Simulation summary

[r2SCAN+D3(BJ)] PdSiS4 (C2/m): mean distance from the Si site to its 6 nearest neighbours = 2.306 Å
[HSE06] Ti₂ZrHfN₄ (I4/mmm, No. 139): density of states within about 0.2 eV of the Fermi level = 0.328 states/eV per atom
[r2SCAN+rVV10] TiNbCN (R3m, No. 160): volume = 10.4 Å³ per atom
[WC] YLiSe₂ (R3̄m, No. 166): volume = 22.3 Å³ per atom
[r2SCAN] ZnMg₄S₅ (I4̄m2, No. 119): lowest optical phonon at the zone centre (negative if imaginary) = 69.92 cm⁻¹
[LDA] GaZn₂Ag (R3m, No. 160): energy of formation = 0.00 eV per atom
[BEEF-vdW] Nb₂Sc₅O₁₂ (C2/m, No. 12): energy of formation = -3.22 eV per atom
[HSE06] FeBa₂O₂F₂ (I4/mmm, No. 139) (remark: without LO-TO splitting): top optical phonon = 398 cm⁻¹